According to GFN1-xTB (tight binding), a neutral vacancy on the Se sublattice (VSe) in NbMoS$_{2}$Se$_{2}$ in P$\bar{6}$m2, No. 187 (24-atom supercell) (remark: doubtful: it relaxed to a cell whose proportions differ from the given one's by over 8%) has a density of states within about 0.4 eV of the Fermi level of 0.610 states/eV per atom.

At the r2SCAN meta-GGA level, Cu$_{4}$MnTe$_{4}$ in I$\bar{4}$2m, No. 121 shows a density of states within about 0.4 eV of the Fermi level of 0.461 states/eV per atom, a spin polarisation near the Fermi level of 25.97 % and a largest spin moment on one atom of 4.115 μB.

According to vdW-DF-cx, a neutral In-on-Ag antisite in Au3Ag2In in P-6m2 (24-atom cell) has a density of states within about 0.4 eV of the Fermi level of 0.282 states/eV per atom.

According to DFT-LDA, ordered Zr$_{2}$Si$_{0.5}$Ge$_{0.5}$AsTe$_{2}$ in I$\bar{4}$2m, No. 121 has a density of states within about 0.4 eV of the Fermi level of 0.357 states/eV per atom.

At the DFT-LDA level, Cd incorporated on the Y sublattice (CdY) (site 2 of 2) in YSi$_{3}$ in I4/mmm, No. 139 (1/8 substitution) (remark: doubtful) shows a density of states within about 0.4 eV of the Fermi level of 0.379 states/eV per atom.

According to HLE17, Zr$_{2}$Ti$_{2}$CrN$_{5}$ in I4mm, No. 107 (remark: not the ground state) has a density of states within about 0.4 eV of the Fermi level of 0.398 states/eV per atom, a spin polarisation near the Fermi level of -4.20 % and a largest spin moment on one atom of 3.401 μB.

At the DFT (PBEsol) level, MnAu$_{5}$In in P4/mmm, No. 123 shows a density of states within about 0.4 eV of the Fermi level of 0.445 states/eV per atom, a spin polarisation near the Fermi level of -24.42 % and a largest spin moment on one atom of 4.119 μB.

At the vdW-DF-C09 level, ordered Mg$_{2}$Sc$_{3}$Hf$_{0.5}$Zr$_{0.5}$ in I4/mmm, No. 139 shows a density of states within about 0.4 eV of the Fermi level of 1.105 states/eV per atom and an energy of mixing from Mg2Sc3Hf and Mg2Sc3Zr in the P4/mmm structure of 1.108 meV/atom.